First-principles data

Within DFT (PBEsol), the (11-20) surface of Cd2SeTe (P3m1) (6.7 Å film) is found to have an avg. NN distance rNN of 2.640 Å, a film thickness t from the outermost nuclear positions of 5.007 Å and a minimum interatomic distance of 2.570 Å. Within DFT (PBE), a (110)-oriented surface of cubic LiPd₂Sb (Fm3̄m) (4.5 Å film) is found to have an avg. NN distance rNN of 2.664 Å, a film thickness t from the outermost nuclear positions of 2.780 Å and a minimum interatomic distance of 2.655 Å. Within r2SCAN+D3(BJ), a 2D sheet of monoclinic Sn₂SSe₂Te (Pm) (2 layers) is found to have an avg. NN distance rNN of 2.684 Å, a vertical height h between the lowest and highest atoms of 9.787 Å and an average interlayer spacing of 6.386 Å. Within DFT (PBEsol), the (110) surface of RuIrGaAl (P4mm) (4.2 Å film) is found to have an avg. NN distance rNN of 2.543 Å, a film thickness t from the outermost nuclear positions of 2.688 Å and a minimum interatomic distance of 2.530 Å. A (010)-oriented surface of monoclinic GaAl₂As₂Sb (Cm) (6.3 Å film) was studied in DFT (PBE), where its avg. NN distance rNN equals 2.510 Å, its film thickness t from the outermost nuclear positions equals 4.852 Å and its minimum interatomic distance equals 2.452 Å. Within DFT (PBEsol), a (100)-oriented film of Hf₂Pd (about 8 Å thick, with Ag for the outermost Pd) is found to have an avg. NN distance rNN of 2.832 Å, a vertical height h between the lowest and highest atoms of 6.587 Å and a separation between a replacement atom and the closest atom in the rest of the thin film of 2.906 Å. Within DFT (PBEsol), a (001)-oriented surface of B31 nickel monosilicide (5.5 Å film) is found to have an avg. NN distance rNN of 2.222 Å, a film thickness t from the outermost nuclear positions of 3.860 Å and a minimum interatomic distance of 2.198 Å. A 2D sheet of monoclinic TaTi₂Se₆ (C2/m) (1 layer) was studied in r2SCAN+rVV10, where its avg. NN distance rNN equals 2.553 Å, its vertical height h between the lowest and highest atoms equals 3.155 Å, its unit-cell edge length a equals 3.526 Å and its unit cell dimension b equals 18.34 Å. Within DFT (PBE), a 2D sheet of Sn₂SiGeSe₂S₆ is found to have an avg. NN distance rNN of 2.442 Å, a vertical height h between the lowest and highest atoms of 3.134 Å, a unit-cell edge length a of 7.172 Å, a unit cell dimension b of 7.173 Å, an average distance from Se to its 3 nearest neighbors of 2.600 Å and an average distance from S to its 3 nearest neighbors of 2.506 Å. Within DFT (PBEsol), a (112̄0)-oriented surface of trigonal MgZnO₂ (P3m1) (9.8 Å film) is found to have an avg. NN distance rNN of 1.926 Å, a film thickness t from the outermost nuclear positions of 8.206 Å and a minimum interatomic distance of 1.863 Å. Within DFT (PBEsol), a (112̄0)-oriented film of TaSiC₂ (about 10 Å thick (on the ordered crystal's own axes), with Zr for the outermost Ta) is found to have an avg. NN distance rNN of 1.918 Å, a vertical height h between the lowest and highest atoms of 8.402 Å and a separation between a replacement atom and the closest atom in the rest of the thin film of 2.087 Å. The (11-20) surface of AlBN2 (R3m) (7.2 Å film) was studied in DFT (PBE), where its avg. NN distance rNN equals 1.632 Å, its film thickness t from the outermost nuclear positions equals 6.328 Å and its minimum interatomic distance equals 1.442 Å. A (110) film of MgPd (about 9 Å thick, with In for the outermost Mg) was studied in DFT (PBE), where its avg. NN distance rNN equals 2.731 Å, its vertical height h between the lowest and highest atoms equals 7.161 Å and its separation between a replacement atom and the closest atom in the rest of the thin film equals 2.769 Å. A (010)-oriented surface of orthorhombic SnSiO₄ (Cmmm) (9.7 Å film) was studied in DFT (PBEsol), where its avg. NN distance rNN equals 1.848 Å, its film thickness t from the outermost nuclear positions equals 8.765 Å and its minimum interatomic distance equals 1.725 Å. Within PBE+D3(BJ), a 2D sheet of tetragonal barium tin tetrafluoride (1 layer) is found to have an avg. NN distance rNN of 2.348 Å, a vertical height h between the lowest and highest atoms of 8.300 Å and a unit-cell edge length a of 4.408 Å. Within DFT (r2SCAN), a (112̄0)-oriented surface of CuPt-ordered InGaAs₂ (R3m) (12.5 Å film) is found to have an avg. NN distance rNN of 2.490 Å, a film thickness t from the outermost nuclear positions of 11.25 Å and a minimum interatomic distance of 2.429 Å. A (010)-oriented surface of monoclinic In₅Sn (C2/m) (5.1 Å film) was studied in DFT (PBEsol), where its avg. NN distance rNN equals 3.016 Å, its film thickness t from the outermost nuclear positions equals 3.437 Å and its minimum interatomic distance equals 2.983 Å. Within DFT (PBEsol), a (110)-oriented film of FeCo (about 10 Å thick, with Mn for the outermost Co) is found to have an avg. NN distance rNN of 2.410 Å, a vertical height h between the lowest and highest atoms of 8.078 Å and a separation between a replacement atom and the closest atom in the rest of the thin film of 2.439 Å. Within DFT (PBEsol), a (0001)-oriented surface of 4H-metallic silver (4.7 Å film) is found to have an avg. NN distance rNN of 2.840 Å, a film thickness t from the outermost nuclear positions of 2.314 Å and a minimum interatomic distance of 2.840 Å. Within DFT (PBE), a (010)-oriented surface of orthorhombic CoNiGe₂ (Pmc2₁) (5.9 Å film) is found to have an avg. NN distance rNN of 2.310 Å, a film thickness t from the outermost nuclear positions of 4.501 Å and a minimum interatomic distance of 2.292 Å. A (001)-oriented surface of FeB-type titanium monosilicide (9.9 Å film) was studied in DFT (PBEsol), where its avg. NN distance rNN equals 2.449 Å, its film thickness t from the outermost nuclear positions equals 9.121 Å and its minimum interatomic distance equals 2.368 Å. A (010)-oriented surface of orthorhombic TiVSi₄ (Amm2) (3.5 Å film) was studied in DFT (PBEsol), where its avg. NN distance rNN equals 2.442 Å, its film thickness t from the outermost nuclear positions equals 2.724 Å and its minimum interatomic distance equals 2.376 Å. A (100)-oriented surface of monoclinic IrCo₄ (C2/m) (10.9 Å film) was studied in DFT (PBE), where its avg. NN distance rNN equals 2.456 Å, its film thickness t from the outermost nuclear positions equals 9.847 Å and its minimum interatomic distance equals 2.411 Å. Within DFT (PBE), a (101̄0)-oriented surface of hexagonal SiPb (P6₃mc) (11.5 Å film) is found to have an avg. NN distance rNN of 2.695 Å, a film thickness t from the outermost nuclear positions of 9.603 Å and a minimum interatomic distance of 2.654 Å. A (010)-oriented surface of orthorhombic MoAl₂ (Cmmm) (12.1 Å film) was studied in DFT (PBE), where its avg. NN distance rNN equals 2.643 Å, its film thickness t from the outermost nuclear positions equals 10.52 Å and its minimum interatomic distance equals 2.545 Å. A (110)-oriented surface of cubic Co₂NiGe (Fm3̄m) (5.9 Å film) was studied in DFT (PBEsol), where its avg. NN distance rNN equals 2.386 Å, its film thickness t from the outermost nuclear positions equals 4.163 Å and its minimum interatomic distance equals 2.349 Å. Within DFT (PBEsol), a (110)-oriented surface of orthorhombic CSi₂ (Imma) (7.6 Å film) is found to have an avg. NN distance rNN of 1.785 Å, a film thickness t from the outermost nuclear positions of 7.026 Å and a minimum interatomic distance of 1.500 Å. Within DFT (r2SCAN), a (110)-oriented surface of tetragonal Ti₂ZrCN₂ (I4mm) (4.4 Å film) is found to have an avg. NN distance rNN of 2.083 Å, a film thickness t from the outermost nuclear positions of 2.310 Å and a minimum interatomic distance of 2.035 Å. A (112̄0)-oriented surface of CuPt-ordered InGaSb₂ (8.9 Å film) was studied in DFT (LDA), where its avg. NN distance rNN equals 2.664 Å, its film thickness t from the outermost nuclear positions equals 7.573 Å and its minimum interatomic distance equals 2.613 Å. Within PBE+D3(BJ), a 2D sheet of monoclinic Bi₅SbTe₉ (Cm) (2 layers) is found to have an avg. NN distance rNN of 3.063 Å, a vertical height h between the lowest and highest atoms of 17.67 Å and an average interlayer spacing of 10.15 Å. A (112̄0)-oriented surface of rhombohedral ScVC₂ (R3̄m) (4.6 Å film) was studied in DFT (PBE), where its avg. NN distance rNN equals 2.056 Å, its film thickness t from the outermost nuclear positions equals 3.185 Å and its minimum interatomic distance equals 1.967 Å. A (112̄0)-oriented surface of trigonal GaAlNAs (P3m1) (7.0 Å film) was studied in DFT (PBEsol), where its avg. NN distance rNN equals 2.012 Å, its film thickness t from the outermost nuclear positions equals 6.687 Å and its minimum interatomic distance equals 1.834 Å.